crystal & space group & case & theory & remark & result \\
\hline
Mo & Im$\bar{3}$m & interstitial iodine diffusion & RPBE + harmonic transition-state theory on rescaled r2SCAN geometries and vibrations & not checked against measurements; the small cell strains the interstitial, raising its energy; the small cell strains the saddle, raising its energy; most of the impurity would be trapped at vacancies, so a measured diffusivity would be lower & log10 diffusivity (m²/s, T = 100 °C) -15.1; log10 diffusivity (m²/s, T = 400 °C) -11.9; log10 diffusivity (m²/s, T = 800 °C) -10.4; activation energy for diffusion from the Arrhenius slope at 400 °C 0.53 eV; log10 D$_{0}$ (D$_{0}$ in m²/s, T = 400 °C) -8.0 \\
α-Al$_{2}$O$_{3}$ & R$\bar{3}$c & lanthanum–copper complex (La$_{\mathrm{Al}}$–Cu$_{\mathrm{i}}$), charge 0, spin 1/2, about C1 symmetry, nucleus: O with 4 Al at 1.85 to 1.99 Å, 2.4 Å from the atom with the most spin & r2SCAN on HSE06 geometries & this charge is never the stable one; in a test radical the isotropic part was over 25% off the all-electron value & ¹⁷O isotropic hyperfine coupling constant -71.0 MHz; anisotropic ¹⁷O hyperfine coupling constant b (A∥ = a + 2b) -8.10 MHz \\
ScAl & Pm-3m & Mn migration by the vacancy mechanism, on Al's site, paired with a vacancy of Al & PBEsol on r2SCAN geometries & - & local magnetic moment on Mn in the transition state 1.19 μB \\
supported Co_6 cluster on bare AlN(10$\bar{1}$0) & - & unreacted with the surface & r2SCAN+rVV10 & this method missed its lab check; a larger cell may hold a lower, longer shape; the flat form isn't level & E(heaped or upright) − E(flat-lying) 0.36 eV \\
amorphous In-Ga-Zn-O (In:Ga:Zn = 4:1:1) & - & O atom (bonded to 2 In, 1 Ga and 1 Zn; 3.74 Å from the defect) at interstitial H (charge +1; as a hydroxyl; nearest metals In at 2.4 Å, In at 2.6 Å, In at 2.7 Å, Ga at 2.8 Å and Ga at 2.8 Å) & r2SCAN meta-GGA & not checked against measurements; a learned potential made the glass; includes a lasting rearrangement of the glass; without the cell's charged background, about 0.2 eV higher per unit of positive charge; with the core hole its sign may differ & initial-state chemical shift of the O 1s binding energy from its mean in the defect-free film 0.27 eV; O 1s binding energy shift in the initial-state approximation, relative to the same atom without the defect -0.07 eV \\
hydrogen interstitial in melt-quenched amorphous InGaZnO$_{4}$ (3 K/ps) & - & 168-atom sample no. 2 & HSE06 (relaxed in HSE06) + transition-state theory with r2SCAN prefactors & a learned potential made the glass; the activation energy is too high, to judge by measurements & log10 D (cm²/s) at 100 °C, q = +1 -17.9; log10 D (cm²/s) at 200 °C, q = +1 -14.4 \\
amorphous-state HfOF$_{2}$ & - & top Hf atom (originally bonded to 6 F) carrying 1 TMEDA (TMEDA = tetramethylethylenediamine), 1.39 nm² cell & r2SCAN+rVV10 & one site of one small amorphous model & QTAIM charge of the Hf atom 2.84 e; total Bader charge of the ligands 0.28 e; Δz(Hf), outward positive 0.31 Å; smallest bond length linking the hafnium atom to the surface 2.09 Å; number of remaining Hf–surface bonds 5 \\
gaseous TiCl2(NMe2)2 & - & name: dichlorobis(dimethylamido)titanium & binary-encounter-Bethe (BEB) theory on G0W0 levels//ωB97X-D3(BJ) & not checked against measurements & σ$_{max}$ (total electron-impact ionization) 27.7 Å²; electron energy at the ionization cross section maximum 73 eV \\